Computed values

Q: What does r2SCAN+SOC give for V2PdPt9 [P4/mmm]?
A: The orbital moments (spins along c, V) is 0.066 μB and the orbital moments (spins along a, V) is 0.065 μB.

Q: What does DFT (r2SCAN) give for Ca2LaZn2Ga2 [R-3m]?
A: The interband ε2 (3 eV) is 7.2 and the interband ε2 (5 eV) is 7.3.

Task: estimate the DFT (r2SCAN) result for CaRhAg [Imma].
Answer: unscreened plasma energy of free electrons 3.80 eV, least unscreened plasma energy over polarisations 3.11 eV, lowest plasmon 8.35 eV, plasmonic quality −ε1/ε2 at 633 nm 0.18, sunlight absorbed by an opaque piece 39 % and daylight through a 10 nm film 26 %

Task: estimate the DFT (r2SCAN) result for Li₆Ge₂O₇ [P2₁/c].
Answer: mean Bader basin volume (Li) 3.0 Å³, mean Bader basin volume (Ge) 8.0 Å³ and mean Bader basin volume (O) 16.6 Å³